{"formula": "monoclinic Ag1 Au3 La1 Li3", "sg": "Cm", "xc": "PET-MAD-S 1.6 (machine-learned potential)", "energy of mixing ΔE_mix (reference states: Li3LaAg4 and Li3LaAu4, both in space group R-3m) [meV/atom]": -23.61}